Simulation summary

At the ωB97M-V/C-PCM//B3LYP-D4 level, the breaking of the boron–oxygen bond of B(OH)₂–OSi(OH)₃, a molecular model of borosilicate glass, by the F⁻ anion in water (with 1 more explicit water and 1 M etchant, adduct-forming associative path) (remark: this method missed its lab check; with so few waters the separated reactants lie too high, so the etchant seems too reactive) shows a ΔG of the reactant complex vs. separated reactants (25 °C) of -34.7 kJ mol⁻¹, a first transition-state free energy referenced to the reactants at infinite separation (boron–fluorine bond formation, 25 °C) of 2.2 kJ mol⁻¹, a ΔGIM relative to the sum of the isolated reactants (adduct intermediate, T = 25 °C) of -38.2 kJ mol⁻¹, a Gibbs free energy of TS2 (B–O bond cleavage) relative to the separated reactants at 25 °C of 45.0 kJ mol⁻¹ and a relative free energy of the product complex (PC) at 25 °C, with the sum of the isolated reactants set to zero of -34.3 kJ mol⁻¹.
At the HSE06 level, carbon at an interstitial site near the interface of nitrided SiO₂ with the polar basal faces of 4H-SiC (0.6 Å into the amorphous SiO2 from interface 2, the C face, (000-1), of 4H-SiC against nitrided SiO2, bonded to 1 C + 3 Si at charge +2, bonded to 1 C + 2 Si at charge -4) (remark: one site in one model; one charge is only metastable; includes a wider rearrangement of the stack; its rebonding leaves an atom further out short of a bond; the defect moves or rebonds away from this site; not converged with the cell's size; this method missed its lab check) shows a fixed-geometry -2 → -3 level above the valence-band edge of 4H-SiC of 3.81 eV, an E_relax after vertical transition (-2 → -3) of 0.53 eV, a fixed-geometry -3 → -2 level above the valence-band edge of 4H-SiC of 2.82 eV, an E_relax after vertical transition (-3 → -2) of 0.46 eV and a ΔQ (-2/-3) of 1.9 amu^½ Å.
At the r²SCAN level, Ti-site Ru in antiferrodistortive SrTiO₃ (net magnetization 2 μB (q = 0), 1 μB (q = -1)) (remark: depends on the cell's size; may include a distortion of the host itself; such barriers missed their lab check, and real ones can be far lower) shows a classical barrier to electron trapping by the defect in charge state 0, from configuration-coordinate curves of 0.00 eV, a Marcus-theory energy barrier to electron capture, initial charge 0 of 0.00 eV and a Marcus-theory energy barrier to hole capture, initial charge -1 of 0.47 eV.
According to PBEsol on rescaled r2SCAN geometries, a free-standing 0.65 nm thick (11-20) film of MoP (P-6m2) (4 atomic layers, with 5.6 Cl atoms/nm² adsorbed in an ordered layer on the top face, 300 K, current along [0001]) (remark: not checked against measurements; functionals differ widely on its moments; the adsorbed atoms are so close that they probably repel and overlap) has a width-normalised ballistic conductance for a chemical potential shift of -0.2 eV of 4.07 G₀/nm, a width-normalised ballistic conductance for a chemical potential shift of -0.1 eV of 4.35 G₀/nm, a width-normalised ballistic conductance for a chemical potential shift of +0.1 eV of 4.40 G₀/nm and a width-normalised ballistic conductance for a chemical potential shift of +0.2 eV of 5.20 G₀/nm.